Computed values

An O atom (bonded to 1 In and 3 Zn; 2.89 Å from the defect) at an O vacancy holding one H (charge -1; as H on metal; the missing O was bonded to 1 Ga and 3 Zn; nearest metals Zn at 2.0 Å, Ga at 2.0 Å, In at 2.1 Å, Zn at 2.8 Å and Ga at 2.9 Å) in amorphous InGaZnO4 quenched at 3 K/ps was studied in r2SCAN (remark: not checked against measurements; a learned potential made the glass; metals trap two of the electrons, and in HSE06 such forms are almost never as stable as charge +1; without the cell's charged background, about 0.2 eV higher per unit of positive charge; with the core hole its sign may differ), where its initial-state O 1s core-level binding energy shift relative to the O average in the defect-free film equals 0.15 eV and its O 1s BE shift (initial state only, same atom, defective minus pristine) equals 0.12 eV.